Computed values

Cr(CO)6 on bare CoSi2(111) terminated by a Si-Co-Si trilayer, non-dissociative adsorption, θ = 0.91 nm⁻² | rev-vdW-DF2 (remark: not checked against measurements) | adsorption energy E_ads (negative = exothermic) -0.33 eV
NF3 adsorbed on bare bixbyite In2O3(111), coverage 0.56 per nm², intact | RPBE-D3//r2SCAN+rVV10 (remark: not checked against measurements; at best metastable, as a reacted form is lower in r2SCAN+rVV10) | adsorption energy E_ads (negative = exothermic) -0.15 eV
CH3C(CH3)O on the (111) surface of rhodium | r2SCAN+rVV10//rev-vdW-DF2 (remark: the same calculation in rev-vdW-DF2 missed its lab check; the slab's lower magnetic state isn't used) | E_ads (negative if bound) -1.21 eV | ΔEf (vs. CH4(g), H2O(g), H2(g)) 2.02 eV
SiH2I2 adsorbed on Si-terminated IrSi(011) (axes b < a < c) | RPBE//rev-vdW-DF2 (remark: the same calculation in rev-vdW-DF2 missed its lab check; some starts fell apart, so it may be short-lived) | E_ads (negative if bound) 0.25 eV | ΔEf (vs. HI(g), SiH4(g), H2(g)) -0.97 eV
additional F adatom on Ru(0001) already carrying 9.8 F atoms/nm², periodic surface cell of 1.02 square nanometres | r2SCAN+rVV10//rev-vdW-DF2 (remark: the same calculation in rev-vdW-DF2 missed its lab check on clean surfaces) | E_ads (negative if bound) -3.65 eV | coverage-induced change in adsorption energy from the clean surface (positive if weaker) 0.57 eV
AlCl3 adsorbate on a bare m-HfO2(-111) slab, non-dissociative adsorption, θ = 0.76 nm⁻² | HSE06-D3//r2SCAN+rVV10 (remark: not checked against measurements; counts from the monomer, though the vapour can be largely dimers) | adsorption energy E_ads (negative = exothermic) -3.79 eV
HfBr4 over Mo(110) half covered by a (2×1) O adlayer in threefold hollows, non-dissociative adsorption, θ = 0.89 nm⁻² | vdW-DF2 (remark: not checked against measurements; partly dissociated, with a bond stretched by over 18%) | adsorption energy E_ads (negative = exothermic) -1.73 eV
O adatom on hydroxylated monoclinic ZrO2(-111) with 4.5 bridging OH per nm², surface concentration 0.75E14 cm-2 | RPA@PBEsol//r2SCAN+rVV10 (remark: not checked against measurements; a bond of the surface opens) | adsorption energy E_ads (negative = exothermic) -2.27 eV